Computed values

crystal; symmetry; case; method; remark; result
alpha-quartz SiO2; P3_221; copper at an interstitial site, total magnetization (μB): 0 for q = +1, 1 for q = 0; HSE06 + one-dimensional multiphonon theory; "one charge is never the lowest (negative U); one vibration describes it poorly; from an extrapolated curve; near or past the s-wave limit, so it only shows fast capture; such values missed their lab check badly, and real capture can be far faster"; "σ_n(T = 300 K) for direct multiphonon capture of an electron at a defect of charge +1 4.9e-12 cm²; σ_n(T = 150 K) for direct multiphonon capture of an electron at a defect of charge +1 6.5e-12 cm²; σ_n(T = 450 K) for direct multiphonon capture of an electron at a defect of charge +1 4e-12 cm²; electron capture coefficient C_n at 300 K by direct multiphonon capture, initial charge state +1 8.2e-05 cm³/s; activation energy of the electron capture cross-section near 300 K, charge state +1 -0.01 eV"
hexagonal La2O3; P-3m1; vacancy of O, on the O site with 4 La neighbours at a mean 2.39 Å, net spin 1 μB at charge -1 and 2 μB at charge -2, in a metastable form at charge -1; DD-r²SCAN + one-dimensional multiphonon theory with HSE06 coupling; "one charge is never the lowest (negative U); the spin is unsure; the carrier changes its orbital on the way; such values missed their lab check badly, and real capture can be far faster"; σ_n(T = 300 K) for direct multiphonon capture of an electron at a defect of charge -1 2.5e-15 cm²
β-Si3N4; P6_3/m; vanadium-for-silicon substitution, total magnetization (μB): 2 for q = -1, 3 for q = -2; r²SCAN + one-dimensional multiphonon theory with HSE06 coupling; "other routes probably dominate; such values missed their lab check badly, and real capture can be far faster"; σ_n(T = 300 K) for direct multiphonon capture of an electron at a defect of charge -1 5.8e-21 cm²
4H-SiC; P6_3mc; silver-for-silicon substitution, Si_h site, net magnetic moment 1 μB at q = -2 and 0 μB at q = -3, not the lowest-energy form but a metastable one at q = -3; HSE06 + one-dimensional multiphonon theory; such values missed their lab check badly, and real capture can be far faster; "σ_n(T = 300 K) for direct multiphonon capture of an electron at a defect of charge -2 4.9e-20 cm²; σ_n(T = 150 K) for direct multiphonon capture of an electron at a defect of charge -2 3.8e-21 cm²; σ_n(T = 450 K) for direct multiphonon capture of an electron at a defect of charge -2 1.8e-19 cm²; electron capture coefficient C_n at 300 K by direct multiphonon capture, initial charge state -2 9.7e-13 cm³/s; activation energy of the electron capture cross-section near 300 K, charge state -2 0.09 eV"
wurtzite GaN; P6_3mc; titanium at an interstitial site, total magnetization (μB): 0 for q = +4, 1 for q = +3; HSE06 + one-dimensional multiphonon theory; "an unsure charge correction; from an extrapolated curve; other routes probably dominate; such values missed their lab check badly, and real capture can be far faster"; "σ_n(T = 300 K) for direct multiphonon capture of an electron at a defect of charge +4 4e-23 cm²; σ_n(T = 150 K) for direct multiphonon capture of an electron at a defect of charge +4 5.1e-24 cm²; σ_n(T = 450 K) for direct multiphonon capture of an electron at a defect of charge +4 4.6e-22 cm²; electron capture coefficient C_n at 300 K by direct multiphonon capture, initial charge state +4 1e-15 cm³/s; activation energy of the electron capture cross-section near 300 K, charge state +4 0.13 eV"
diamond cubic Si; Fd-3m; platinum substitutional complexed with a zinc substitutional, total magnetization (μB): 0 for q = 0, 1 for q = -1; HSE06 + one-dimensional multiphonon theory; "from an extrapolated curve; such values missed their lab check badly, and real capture can be far faster"; "σ_n(T = 300 K) for direct multiphonon capture of an electron at a defect of charge 0 3.3e-15 cm²; σ_n(T = 150 K) for direct multiphonon capture of an electron at a defect of charge 0 4.3e-15 cm²; σ_n(T = 450 K) for direct multiphonon capture of an electron at a defect of charge 0 2.5e-15 cm²; electron capture coefficient C_n at 300 K by direct multiphonon capture, initial charge state 0 6.8e-08 cm³/s; activation energy of the electron capture cross-section near 300 K, charge state 0 -0.01 eV"
monoclinic HfO2; P21/c; Zr on Hf's site next to interstitial H, net spin 1 μB at charge 0 and 0 μB at charge -1, in a metastable form at charge 0; HSE06 + one-dimensional multiphonon theory; "one charge is never the lowest (negative U); depends on where the coupling is taken; such values missed their lab check badly, and real capture can be far faster"; "σ_n(T = 300 K) for direct multiphonon capture of an electron at a defect of charge 0 4.2e-17 cm²; σ_n(T = 150 K) for direct multiphonon capture of an electron at a defect of charge 0 1.7e-17 cm²; σ_n(T = 450 K) for direct multiphonon capture of an electron at a defect of charge 0 9.6e-17 cm²; electron capture coefficient C_n at 300 K by direct multiphonon capture, initial charge state 0 3.9e-10 cm³/s; activation energy of the electron capture cross-section near 300 K, charge state 0 0.05 eV"
β-Ga2O3; C2/m; Li on Ga's site, on the Ga site with 4 O neighbours at a mean 1.84 Å, net spin 2 μB at charge 0 and 1 μB at charge -1; DD-r²SCAN + one-dimensional multiphonon theory with HSE06 coupling; "the host also self-traps holes; from an extrapolated curve; near or past the s-wave limit, so it only shows fast capture; such values missed their lab check badly, and real capture can be far faster"; direct non-radiative multiphonon capture cross-section for holes at 300 K, defect initially in charge state -1 1.4e-15 cm²